{"compound": "SiClCH2CHCH2 adsorption on Ni-terminated δ-Ni2Si(100), axes ordered b < a < c", "method": "rev-vdW-DF2", "Si-Cl bond length within the adsorbate [Å]": 2.21}
{"compound": "SiCl2OCH(CH3)2 on the mixed silicon/titanium-terminated Ti5Si3 (0001) surface", "method": "rev-vdW-DF2", "remark": "the program warned about an electronic state", "Si-Cl bond length within the adsorbate [Å]": 2.14}